First-principles data

Within rev-vdW-DF2, an ordered monolayer of C6H6O (R-OH → RO* + H*, R = phenyl, H* on a surface anion) on uncoated GaN(10-10) substrate (2.43 molecules per nm², 2 per cell) (remark: this kind of calculation missed its lab check) is found to have a height of the monolayer's topmost atom above that of the uncoated surface, excluding hydrogen atoms of 3.6 Å.
An ordered monolayer of the carboxylic acid C5H10O2 (R-COOH → RCOO* + ½ H2, R = butyl) on pristine (110) facet of Nb (5.21 molecules per nm², 2 per cell) was studied in rev-vdW-DF2 (remark: this kind of calculation missed its lab check; a carboxylate has bent over, and binds through its carbon too), where its height of the monolayer's topmost atom above that of the uncoated surface, excluding hydrogen atoms equals 7.0 Å.
An ordered monolayer of the phosphonic acid C12H27O3P (R-PO(OH)2 → RPO3H* + ½ H2, R = dodecyl) on bare Al(111) (4.84 molecules per nm², 1 per cell) was studied in rev-vdW-DF2 (remark: this kind of calculation missed its lab check), where its height of the monolayer's topmost atom above that of the uncoated surface, excluding hydrogen atoms equals 15.7 Å.
An ordered monolayer of the amine C8H19N (R-NH2 → RNH2*, R = octyl) on pristine (111) facet of Ni (4.81 molecules per nm², 1 per cell) was studied in rev-vdW-DF2 (remark: this kind of calculation missed its lab check), where its height of the monolayer's topmost atom above that of the uncoated surface, excluding hydrogen atoms equals 10.8 Å.